Calculated properties

transition-state theory on r²SCAN+rVV10 gives the reaction [C5H7N2]* + Mo(CO)6 → [C5H7N2]Mo(CO)5* + CO at a full inhibitor layer of 1,3-dimethylimidazol-2-ylidene (bound by IMe → C5H7N2* + ½ H2; 3.4 per nm²) on TiN(100) (clean surface) (10 Pa gas pressure, 1.78 nm² cell) (remark: not checked against measurements; from a constrained structure, not a true saddle; its electronic state is in doubt; the adsorbed precursor is ionized, so this holds only at about one per cell; the final products' energy is unknown; with estimated vibrations) a log10(net TOF / s⁻¹) at 150 °C, without competing reactions of -31.9, a log10(net TOF / s⁻¹) at 250 °C, without competing reactions of -26.2 and a log10(net TOF / s⁻¹) at 350 °C, without competing reactions of -22.2. transition-state theory on r²SCAN+rVV10 predicts that Mo(CO)6 adsorbed on a full inhibitor layer of octylphosphonic acid (bound by OctPO3H2 → PC8H18O3* + ½ H2; 5.9 per nm²) on clean Mo(110) surface (10 Pa gas pressure, 1.54 nm² cell) (remark: not checked against measurements; with estimated vibrations) has a log10 of the equilibrium fractional coverage by the intact molecule at 250 °C, ignoring reactions of -9.7. transition-state theory on HSE06-D3(BJ)//r²SCAN+rVV10 gives the reaction Si-H* + MoOCl4 → Si-MoOCl3* + HCl on Si(110), with one H on each top Si atom (1.25 nm² cell, gas at 10 Pa) (remark: r2SCAN+rVV10 missed its lab check on sticking probabilities; a lower path may exist; a spin crossing wasn't calculated; an electron probably moves on adsorption; its electronic state is in doubt) an Arrhenius parameter Ea for the rate constant from the adsorbed state at 250 °C of 0.89 eV and a log10 of the first-order rate constant for reaction of the adsorbed species, in s⁻¹, at 250 °C of 6.2. rev-vdW-DF2//r²SCAN+rVV10 predicts that dicobalt hexacarbonyl tert-butylacetylene adsorbed on a full inhibitor layer of butanethiol (bound by BuSH → C4H9S* + ½ H2; 5.7 per nm²), less one molecule per cell, on clean Ru(0001) surface (A = 1.57 nm² per cell) (remark: not checked against measurements) has an E_ads of the molecule (negative = bound) of -0.66 eV. rev-vdW-DF2//r²SCAN+rVV10 gives the reaction Ru(acac)3 → Ru(acac)2* + acac* (Ru(acac)3 = tris(acetylacetonato)ruthenium) on clean Co(0001) surface (A = 1.47 nm² per cell) (remark: r2SCAN+rVV10 missed its lab check on barriers; crowded by its periodic images; from a constrained structure, not a true saddle; the adsorbed molecule has a nearly broken bond) an energy barrier with respect to the adsorbed state of 0.42 eV. transition-state theory on ωB97M-V//r²SCAN+rVV10 gives MoCl5 adsorbed on hydroxylated hexagonal La2O3(0001) (10.0 OH/nm²) (A = 1.20 nm² per cell) (remark: not checked against measurements; includes a rearrangement of the surface; the slab has a lower form; the surface has many forms, and lower ones may exist) an Arrhenius parameter Ea of molecular desorption at 250 °C of 4.65 eV, a log10 of the first-order rate constant for molecular desorption in s⁻¹ at 150 °C of -36.5, a log10 of the first-order rate constant for molecular desorption in s⁻¹ at 250 °C of -25.9, a log10 of the first-order rate constant for molecular desorption in s⁻¹ at 350 °C of -18.7 and a log10 of the first-order rate constant for molecular desorption in s⁻¹ at 450 °C of -13.6. rev-vdW-DF2//r²SCAN+rVV10 gives the reaction AlH3(NMe3) → AlH3* + NMe3* (AlH3(NMe3) = trihydrido(trimethylamine)aluminium) at a full inhibitor layer of butanethiol (bound by BuSH → C4H9S* + ½ H2; 6.1 per nm²), less one molecule per cell, on bare Cu(111) (1.48 nm² cell) (remark: not checked against measurements; other bonds change too) a reaction energy from the separated reactants to the adsorbed products of -0.60 eV. transition-state theory on r²SCAN+rVV10 gives tetrakis(dimethylamido)hafnium adsorbed on a full inhibitor layer of butyltrihydroxysilane (bound by Si(nBu)(OH)3 + OH* → SiC4H11O3* + H2O; 4.2 per nm²) on amorphous HfO2 surface with an OH density of 6.7 nm⁻² (10 Pa gas pressure, 1.19 nm² cell) (remark: not checked against measurements; one patch of a glass that a learned potential made; the reference layer relaxed to a lower form; with estimated vibrations) a log10 of the equilibrium fractional coverage by the intact molecule at 250 °C, ignoring reactions of -8.9. rev-vdW-DF2//r²SCAN+rVV10 gives the reaction O-[C3H9Si]* + GaCl3 → O-GaCl2* + [C3H9Si]Cl at a full inhibitor layer of (dimethylamino)trimethylsilane (bound by SiMe3(NMe2) + H* → SiC3H9* + C2H7N; 2.8 per nm²), less one molecule per cell, on amorphous SiO2 surface with an OH density of 4.1 nm⁻² (A = 1.45 nm² per cell) (remark: not checked against measurements; one patch of a glass that a learned potential made; the slab has a lower form) a saddle-point energy relative to the isolated reactants of 0.71 eV, an energy barrier with respect to the adsorbed state of 1.57 eV, a reaction energy from the separated reactants to the adsorbed products of -0.11 eV and an overall reaction energy, separated reactants to separated products of 0.11 eV. transition-state theory on r²SCAN+rVV10 predicts that the reaction [C6H5N]H* + Hf(NMe2)4 → [C6H5N]Hf(NMe2)3* + HNMe2 (Hf(NMe2)4 = tetrakis(dimethylamido)hafnium) at a full inhibitor layer of aniline (bound by aniline → C6H6N* + ½ H2; 2.7 per nm²), less one molecule per cell, on clean W(110) surface (10 Pa gas pressure, 1.48 nm² cell) (remark: not checked against measurements; with estimated vibrations) has an Arrhenius parameter Ea for the rate constant from the adsorbed state at 250 °C of 0.41 eV, a log10 of the frequency factor for reaction of the adsorbed molecule in s⁻¹ at 250 °C of 8.5, a log10 of the first-order rate constant for reaction of the adsorbed species, in s⁻¹, at 250 °C of 4.6, a log10 of the reverse rate constant in s⁻¹ at 250 °C of 6.5 and a log10 of the reactive sticking probability at 250 °C of -5.2. optB88-vdW//r²SCAN+rVV10 predicts that the reaction O-H* + HfCp2Me2 → O-Hf(C5H5)2Me* + CH4 (HfCp2Me2 = bis(cyclopentadienyl)dimethylhafnium) on wurtzite CoO(0001) with 5.7 bridging OH per nm² (a model of cobalt's native oxide) (1.40 nm² cell) (remark: not checked against measurements; this method nearly closes the oxide's gap) has a reaction energy from the separated reactants to the adsorbed products of -2.29 eV, an overall reaction energy, separated reactants to separated products of -2.01 eV, an annealed-surface reaction energy, separated reactants to separated products of -2.46 eV and a desorption energy of the gaseous by-product of 0.28 eV. r²SCAN+rVV10 predicts that the reaction Ru(EtCp)2 → C14H17Ru* + H* (by C-H scission, on the surface's metal atoms; Ru(EtCp)2 = bis(ethylcyclopentadienyl)ruthenium) at a full inhibitor layer of (dimethylamino)trimethylsilane (bound by SiMe3(NMe2) → SiC5H14N* + ½ H2; 2.0 per nm²), less one molecule per cell, on clean tetragonal W2N(001) with a β-Mo2N-type structure (A = 1.46 nm² per cell) (remark: an unconfirmed saddle; its electronic state is in doubt; the slab has a lower form) has an interatomic distance between the reacting carbon and hydrogen atoms at the transition state of 1.48 Å, an interatomic distance between the reacting hydrogen and tungsten atoms at the transition state of 1.77 Å and an interatomic distance between the reacting carbon and tungsten atoms at the transition state of 2.40 Å. transition-state theory on optB88-vdW//r²SCAN+rVV10 predicts that the reaction Ru(CO)3(tmm·H)* + H2 → RuH(CO)3(tmm·H)* + H* (with that H on an atom that held the fragment) on disordered RuO2 layer on Ru(0001), with 3.8 OH per nm² (a model of ruthenium's native oxide), carrying the product of O-H* + Ru(tmm)(CO)3 → O-Ru(CO)3(tmm·H)* (10 Pa gas pressure, 1.57 nm² cell) (remark: not checked against measurements; its electronic state is in doubt; one patch of a glass that a learned potential made; the reference surface relaxed to a lower form; with estimated vibrations) has a log10 of the first-order rate constant for reaction of the adsorbed species, in s⁻¹, at 250 °C of -1.8. transition-state theory on optB88-vdW//r²SCAN+rVV10 predicts that the reaction Ta(NMe2)5 → Ta(NMe2)4* + NMe2* (Ta(NMe2)5 = pentakis(dimethylamido)tantalum) at a full inhibitor layer of acetic acid (bound by AcOH → C2H3O2* + ½ H2; 5.2 per nm²), less one molecule per cell, on bare cubic-phase TaN(100) with a distortion (10 Pa gas pressure, 1.54 nm² cell) (remark: not checked against measurements; a product has no bond to the surface, and might desorb; from a constrained structure, not a true saddle; its electronic state is in doubt; the ideal slab's distortion is peculiar to this cell; with estimated vibrations) has a log10 of the reverse rate constant in s⁻¹ at 250 °C of -2.0. r²SCAN+rVV10 predicts that tetrakis(dimethylamido)hafnium adsorbed on a full inhibitor layer of (3-aminopropyl)triethoxysilane (bound by APTES → SiC9H22NO3* + H*; 1.7 per nm²), less one molecule per cell, on a-Si3N4 slab terminated by NH2 (4.3 nm⁻²) and NH (4.3 nm⁻²) (A = 1.16 nm² per cell) (remark: not checked against measurements; one patch of a glass that a learned potential made; the slab has a lower form) has an E_ads of the molecule (negative = bound) of -1.08 eV. optB88-vdW//r²SCAN+rVV10 gives the reaction Ru(EtCp)* + H2 → RuH* + EtCpH on amorphous MoO3 with 4.1 OH per nm² (a model of molybdenum's native oxide), carrying the product of O-H* + Ru(EtCp)(NC4H4) → O-Ru(EtCp)* + pyrrole (A = 1.46 nm² per cell) (remark: not checked against measurements; its electronic state is in doubt; one patch of a glass that a learned potential made; the precursor's own reaction is doubtful) an overall reaction energy, separated reactants to separated products of 2.58 eV.